First-principles data

Within HISS, the $\mathrm{Si_{Hf}}$ defect in HfO$_{4}$Si (space group I4$_{1}$/amd, #141) (total magnetic moment 1 μB for q = +1 and 0 μB for q = 0) (remark: the same atoms are lower as another defect; such values missed their lab check) is found to have a vertical emission energy for radiative capture of an electron by the defect in charge state +1 of 5.51 eV and a vertical photoionisation energy for hole release from charge state +1 of 2.70 eV. aqueous [Ge(H3SiO4)(H2O)2]⁺ (trigonal pyramidal, singlet, ligand bound by 1 O, protonated at O ×3; ligand, in any protonation state: silicate) was studied in B3LYP-D4/C-PCM with 12 explicit outer waters (remark: a structure keeps a stray imaginary mode), where its mean Ge–O_ligand bond distance equals 1.845 Å, its average germanium–water bond length equals 2.063 Å, its H-bond count with outer waters (solute as donor) equals 6 and its n$_{HB}$ accepted from outer-shell waters equals 3. Within PW6B95-D3(BJ)//ωB97X-D3(BJ), the product complex of the gas-phase ligand exchange Cu(iPr-amd) + SiH(CH3)3 → CuH + Si(CH3)3(N(C(CH3)(NCH(CH3)2))(CH(CH3)2)) (singlet; iPr-amd: N,N'-diisopropylacetamidinate) (remark: not checked against measurements) is found to have a H − H(separated reactants) at 298 K of -125.1 kJ/mol. An ordered monolayer of the phosphonic acid C11H25O4P (R-PO(OH)2 → RPO3H* + ½ H2, R = 11-hydroxyundecyl) on pristine Ni(111) (areal density 3.21 nm⁻², 1-molecule supercell) was studied in BEEF-vdW on rev-vdW-DF2 geometries (remark: not checked against measurements; uncertain by about 0.2 μB), where its change in slab spin moment due to the molecular overlayer (ferromagnetic state) equals 0.2 μB per molecule. O/WSi$_{2}$(112) (adatom, Si-terminated tetragonal substrate, preadsorbed Si at 14.5 nm⁻²) (supercell area of 1.24 nm²) was studied in rev-vdW-DF2 (remark: the surface itself rearranges; the layer rearranges into a lower form than its reference; an adsorbed state may be short-lived; the search may have missed a lower arrangement of the layer), where its adsorbate net charge from Bader charge analysis equals -1.62 e, its change in surface work function after adsorption equals 0.10 eV and its ω$_{max}$ of the adsorbate (harmonic) equals 667 cm^-1. Within PBEsol, S diffusion along the Σ5 (001) twist grain boundary in fcc Cu (remark: the same calculation in r2SCAN missed its lab check) is found to have an energy of substitutional S relative to the lowest-energy S configuration there of 0.00 eV, an excess energy of the S_Cu–V_Cu defect complex over the most favorable S state there of 0.32 eV and a ΔE of the S interstitial or interstitialcy vs. the most stable S configuration there of 0.22 eV. Within r²SCAN, interstitial Ni atom at a perfect basal ⟨a⟩ screw dislocation in GaN (space group P6$_{3}$mc, #186) (Burgers vector 1/3⟨11-20⟩, line along ⟨11-20⟩, core structure: shuffle set, in the middle of a six-membered ring, one defect per 12.7 Å of line) (remark: not checked against measurements) is found to have a (+2/+1) transition level above the bulk valence band maximum for the defect at the dislocation core of 0.50 eV, a (+1/0) transition level above the bulk valence band maximum for the defect at the dislocation core of 1.32 eV, a Fermi level above the bulk VBM at which the defect in the bulk changes between charge states +2 and +1 of 0.74 eV and a Fermi level above the bulk VBM at which the defect in the bulk changes between charge states +1 and 0 of 1.49 eV. The $\mathrm{H_{i}}$-$\mathrm{Ta_{Hf}}$ complex in monoclinic HfO$_{2}$ (charge 0, atom: Ta with 1 H at 1.73 Å and 7 O at 1.97 to 2.29 Å, part of the defect) was studied in r2SCAN ΔSCF (remark: such values missed their lab check, which had only other elements; the frozen core may make Ta's shifts 10 to 20% too large), where its Ta 4f binding energy minus that of tantalum substituting for hafnium in charge state +1 equals -1.14 eV, its initial-state component of the Ta 4f XPS chemical shift, referenced to tantalum substituting for hafnium in the +1 charge state equals -1.05 eV and its Ta 4f XPS shift due to final-state effects (referenced to tantalum substituting for hafnium in the +1 charge state) equals -0.09 eV. Within LAK on r2SCAN geometries, an O atom (bonded to 3 In and 1 Zn at 1.99 to 2.31 Å) in amorphous 2:1:1 indium-gallium-zinc oxide (quenched structure 8, no defects) (remark: such values missed their lab check; a learned potential made the glass) is found to have a ¹⁷O quadrupole coupling constant (C_Q) of -2.92 MHz. gaseous CO (name: carbon monoxide) was studied in G0W0@ωB97X-D3(BJ)//ωB97X-D3(BJ), where its binding energy of occupied level 1 counted down from the HOMO, degenerate levels counted once equals 14.2 eV, its binding energy of occupied level 2 counted down from the HOMO, degenerate levels counted once equals 17.1 eV and its binding energy of occupied level 3 counted down from the HOMO, degenerate levels counted once equals 20.0 eV. Within rev-vdW-DF2 on r2SCAN+rVV10 geometries, single Pb atom on free-standing monolayer 1H-MoSe$_{2}$ with one Se of the top layer substituted by O (remark: the same calculation in r2SCAN+rVV10 missed its lab check) is found to have an E$_{b}$ at the lowest-energy site, relative to the free atom (positive = bound) of 1.39 eV, a saddle-point energy for passing through, measured from the free-atom limit of 3.72 eV, a ΔE at the most stable site, relative to an adatom on the defect-free sheet of -0.32 eV and an energy change from an adatom on the pristine sheet to the transition state for crossing the sheet of 4.80 eV. Within RPBE//r2SCAN+rVV10, the reaction In-O-H* + SiMe3(NMe2) → In-O-SiMe3* + HNMe2 (next cycle's ligand exchange; following O-H* + InMe3 → O-InMe2* + CH4 and then O-InMe2* + H2O → O-InMe(OH)* + CH4 and then O-InMe(OH)* + H2O → O-In(OH)2* + CH4; the grafted In is bonded to one O and one OH of the surface) on hydroxylated α-cristobalite SiO$_{2}$(101) (single silanols, 4.9 OH/nm²) (cell area 1.63 nm²) (remark: r2SCAN+rVV10 missed its lab check on barriers; a higher saddle may lie on the way; a lower path may exist; the saddle covers only a later part of the step; the saddle covers only part of the step; the starting surface has a lower form) is found to have a reverse barrier from the adsorbed products of 1.77 eV. Within r²SCAN, Pb on Sc's site in ScAl7N8 (space group Cm) (an ordered alloy) is found to have an unpaired electron count at charge +1 of 0.0, an unpaired electron count at charge 0 of 1, an unpaired electron count at charge -1 of 0.0 and a Pb local moment for q = 0 (PAW sphere) of 0.15 Bohr magnetons. An O atom (bonded to 2 In and 2 Zn; 2.73 Å from the defect) at interstitial H (charge +1; as a hydroxyl; nearest metals Zn at 2.4 Å, Zn at 2.5 Å, In at 2.6 Å, In at 2.7 Å and In at 2.7 Å) in amorphous In-Zn oxide (In:Zn = 1:3) was studied in r²SCAN (remark: not checked against measurements; a learned potential made the glass; without the cell's charged background, about 0.2 eV higher per unit of positive charge; with the core hole its sign may differ), where its initial-state O 1s core-level binding energy shift relative to the O average in the defect-free film equals -0.14 eV and its initial-state ΔBE(O 1s) vs. the same atom without the defect equals 0.01 eV. Within LAK on r2SCAN geometries, an In atom (bonded to 6 O at 2.08 to 2.30 Å) in amorphous 2:3:1 indium-gallium-zinc oxide (quenched structure 5, no defects) (remark: such values missed their lab check, which had only other elements; a learned potential made the glass; the sign means little, as η is near 1) is found to have a ¹¹⁵In C_Q of -255 MHz. a Si dangling bond with three N back-bonds and added SH near the Si$_{3}$N$_{4}$ interface on the polar faces of GaN (a-Si$_{3}$N$_{4}$/GaN(000$\bar{1}$) N-face, interface 2, 1.0 Å into the a-Si$_{3}$N$_{4}$) was studied in r²SCAN (remark: one site in one model; the passivant also bonds to other atoms; the passivant doesn't stay bonded at the defect; the defect moves or rebonds away from this site; this method missed its lab check), where its N–H interatomic distance, q = +2 equals 1.024 Å, its ω$_{e}$ of the N-H stretch, charge state +2 equals 3392 cm^-1, its anharmonic ν(N-H), q = +2 equals 3237 cm^-1, its harmonic ν(N-D) at q = +2 equals 2479 cm^-1 and its anharmonic N-D stretching frequency, charge state +2 equals 2395 cm^-1. ZnO in the flat-layer P6_3/mmc-type hexagonal structure (planarity imposed), 25% of cation sites occupied by Be (epitaxial constraint: wurtzite-phase (0001), biaxial strain +2%, single quasirandom configuration, Zn$_{36}$Be$_{12}$O$_{48}$) was studied in r²SCAN (remark: not checked against measurements), where its energy relative to the wurtzite film equals 175.4 meV per formula unit. Within HSE06, Al on Y's site next to a vacancy of O in cubic Y2O3 (space group Ia-3) (charge +1, spin 1/2, on the Y site with 6 O at a mean 2.28 Å, about C1 symmetry, nucleus: O with 4 Y at 2.21 to 2.35 Å, 2.21 Å from the atom with the most spin) is found to have an isotropic ¹⁷O hyperfine constant A$_{iso}$ of -18.6 MHz, an anisotropic part b of the ¹⁷O hyperfine interaction (A∥ = a$_{iso}$ + 2b) of -4.29 MHz, a N↑ − N↓ in the atom's Voronoi cell of 0.067 electrons, a net s-electron spin within the atom's projector augmented-wave sphere of 0.002 electrons and an atomic p spin population ρ$_{p}$ (PAW sphere) of 0.019 electrons. An Al atom (bonded to 3 O at 1.84 to 1.85 Å; 1.8 Å from the defect's centre; at the interface) at an O vacancy (charge 0; 0.5 Å into the amorphous HfO2 from the interface) in a stack of a-HfO$_{2}$/a-Al$_{2}$O$_{3}$ stack was studied in PBEsol ΔSCF on HSE06 geometries (remark: atoms' shifts narrowly missed their lab check; one small model of the interface; the frozen core made Al's shifts 12% off in test molecules), where its ΔE$_{B}$(Al 2p) relative to the same atom in the defect-free system equals -1.15 eV, its initial-state term of ΔE$_{B}$(Al 2p) relative to the same atom in the defect-free model equals -0.52 eV and its ΔE$_{B}$^final(Al 2p), screening term only, vs. the same atom without the defect equals -0.63 eV. Within r²SCAN, layered hexagonal GaN alloyed with Be and Ti (16.7% and 16.7% of the cation sublattice, respectively), flat layers imposed (unstressed, disorder represented by a single Ga$_{32}$Be$_{8}$Ti$_{8}$N$_{48}$ quasirandom cell) (remark: the same calculation in HSE06 missed its lab check) is found to have a calculated energy gap (counting any defect levels) of 1.04 eV. A Zn atom (neighbours O at 1.89, 1.94, 1.97 and 2.22 Å; nearest metal Zn at 2.92 Å; 6.52 Å from the defect) at an O vacancy holding one H (charge 0; as H on metal; the missing O was bonded to 2 Ga and 1 Zn; nearest metals Ga at 1.7 Å, Zn at 2.0 Å, Ga at 2.9 Å, Zn at 3.0 Å and Zn at 3.3 Å) in amorphous Ga-Zn oxide (Ga:Zn = 1:5) was studied in LAK on r2SCAN geometries (remark: a learned potential made the glass; it may ionize in a larger cell; this form is never the stable one in HSE06), where its s-channel spin population in the atom's projector augmented-wave sphere equals 0.004 electrons, its p-electron spin moment of the atom within its PAW sphere equals 0.002 electrons and its on-site d spin population (PAW sphere) equals 0.001 electrons. Within r2SCAN+rVV10, the reaction Ta-N + NH3 → Ta-NH2 + H-N of one molecule with one Ta-N bond in a-Ta$_{3}$N$_{5}$ (post-reaction structure, one 1.97 Å bond selected for a low transition state, 5 N on the attacked Ta, 3 Ta on the leaving N, angles to that bond at N of 100° and 135°) (remark: a learned potential made the glass; other bonds change too; the attacked bond doesn't fully break) is found to have a net Bader charge of the tantalum atom under attack of 2.63 e, a partial charge (Bader) on the leaving N of -1.51 e, a Bader charge on the N atom of the molecule of -1.33 e and a Bader effective charge of the H atom that undergoes transfer of 0.45 e. A Ga atom (bonded to 4 O; 2.42 Å from the defect) at interstitial H (charge -1; as a hydroxyl; nearest metals Ga at 2.4 Å, Ga at 2.4 Å, Ga at 2.6 Å, Ga at 2.9 Å and Ga at 3.0 Å) in non-crystalline Ga-Zn oxide of metal composition Ga:Zn = 2:1 was studied in LAK on r2SCAN geometries (remark: such values missed their lab check; a learned potential made the glass; metals trap two of the electrons; includes a lasting rearrangement of the glass), where its quadrupole interaction constant C_Q of the ⁷¹Ga nucleus equals 14.0 MHz. Within DD-PBE0 on HSE06 geometries, the $\mathrm{Va_{B}}$-$\mathrm{O_{N}}$ complex in h-BN (in the 0 charge state with spin 1, roughly C_2v point symmetry, at the measured lattice) is found to have a combined contribution of all boron atoms to the net spin magnetisation of 0.04 electrons, a combined contribution of all nitrogen atoms to the net spin magnetisation of 1.93 electrons and a combined contribution of all oxygen atoms to the net spin magnetisation of 0.04 electrons.